r²SCAN predicts that the twin boundary on the (433) plane of β-Sn (remark: r2SCAN puts another bulk phase lower; a lower structure may exist; may depend on the cell's size; the boundary is a wide layer) has a radius of the largest interstitial hole, to the nearest nucleus of 2.75 Å.
r²SCAN predicts that the Σ11(332)[1-10] symmetric tilt GB in fcc Ir has a radius of the largest interstitial hole, to the nearest nucleus of 2.18 Å.
r²SCAN predicts that the (1 2 1) antiphase domain boundary with translation vector 1/2[1 -1 1] in NiAl with the CsCl structure has a radius of the largest interstitial hole, to the nearest nucleus of 1.69 Å.
r²SCAN predicts that the Σ31 (651)[-111] symmetric tilt grain boundary in fcc Al has a radius of the largest interstitial hole, to the nearest nucleus of 2.13 Å.
r²SCAN gives the Σ75 (7-51)[11-2] symmetric tilt grain boundary in fcc Au (remark: a lower structure may exist; may depend on the cell's size; the boundary is a wide layer) a radius of the largest interstitial hole, to the nearest nucleus of 2.04 Å.
r²SCAN gives a twin boundary on the (21-34) plane of WC-structure WC a radius of the largest interstitial hole, to the nearest nucleus of 1.96 Å.
r²SCAN gives the Σ85 (920)[001] symmetric tilt grain boundary in fcc Cu a radius of the largest interstitial hole, to the nearest nucleus of 2.05 Å.
r²SCAN predicts that the C54-TiSi2 grain boundary (asymmetric, (1 2 0)/(-1 5 0), 60° misorientation) (a shortest, c longest) has a radius of the largest interstitial hole, to the nearest nucleus of 1.96 Å.
r²SCAN predicts that the a fault with a vector of about [0.25 -0.5 0.25], which began as the Al-rich antiphase boundary on (1 0 1) with displacement vector 1/2[1 -1 0] in L12 Al3Lu (remark: it slid to another displacement vector as it relaxed) has a radius of the largest interstitial hole, to the nearest nucleus of 2.08 Å.
r²SCAN gives the Σ3 (771)/(113)[1-10] asymmetric tilt boundary in a diamond-cubic Si bicrystal a radius of the largest interstitial hole, to the nearest nucleus of 2.94 Å.
r²SCAN predicts that the Σ3 (111)[1-10] symmetric tilt grain boundary in rock-salt TiN has a radius of the largest interstitial hole, to the nearest nucleus of 1.84 Å.
r²SCAN gives the Σ9 (221)[1-10] symmetric tilt grain boundary in CsCl-type RhAl a radius of the largest interstitial hole, to the nearest nucleus of 1.95 Å.
r²SCAN gives (11-22)[1-100] symmetric tilt grain boundary in hcp Os a radius of the largest interstitial hole, to the nearest nucleus of 2.06 Å.
r²SCAN predicts that the asymmetric 43.2° grain boundary (5 -8 4)/(-10 -2 1) (Σ35) in fluorite PtAl2 (remark: may depend on the cell's size) has a radius of the largest interstitial hole, to the nearest nucleus of 2.56 Å.
r²SCAN predicts that the Σ3 (110) twist grain boundary in bcc W has a radius of the largest interstitial hole, to the nearest nucleus of 1.96 Å.
r²SCAN predicts that the (30-31)[1-210] symmetric tilt grain boundary in hcp Ru (remark: a lower structure may exist; may depend on the cell's size) has a radius of the largest interstitial hole, to the nearest nucleus of 2.12 Å.